Computed values

epsilon-gallium(II) telluride in P-6m2, free-standing 2D crystal, 1 layer | PET-OMat-S+D3(BJ) (machine-learned potential) | energy of cleavage: 0.3 J m-2
r-BN in R3m, sheet, 2 layers | LDA | energy of cleavage: 0.3 J m-2
α-stannous oxide in P4/nmm, free-standing 2D crystal, 2 layers | rev-vdW-DF2 | energy of cleavage: 0.4 J m-2
monoclinic CrNbS4 (chromium niobium sulfide) in Cm, free-standing 2D crystal, 1 layer | PBE+D3(BJ) | energy of cleavage: 0.6 J m-2
rhombohedral Bi2Te2Se in R-3m, free-standing 2D crystal, 2 layers | SevenNet-0+D3(BJ) (machine-learned potential) | energy of cleavage: 0.4 J m-2
TiS2 in P63/mmc, sheet, 2 layers | rev-vdW-DF2 | energy of cleavage: 0.4 J m-2
Ti3SnS8 in P-3m1, sheet, 2 layers | PBE+D3(BJ) | energy of cleavage: 0.5 J m-2
orthorhombic MoReS4 (molybdenum rhenium sulfide) in Pmma, free-standing 2D crystal, 1 layer | PBE+D3(BJ) | energy of cleavage: 0.6 J m-2